Simulation summary

| Compound | Space group | Case | Method | Remark | Effective mass of electrons [m_e] |
|---|---|---|---|---|---|
| S3 Se1 Sn1 Ti1 | P3m1, no. 156 | - | r²SCAN+D3(BJ) | - | 0.81 |
| ordered Sn₁.₅Ge₁.₅N₄ | C2, no. 5 | under uniaxial strain of +1% in the [100] direction, other dimensions fixed | r²SCAN | - | 0.14 |
| Ga1 In1 Sc2 Se6 | R3, no. 146 | - | GLLB-SC | - | 0.49 |
| Li2 Nb1 O6 V1 | R3̄, no. 148 | - | PBEsol | doubtful | 0.55 |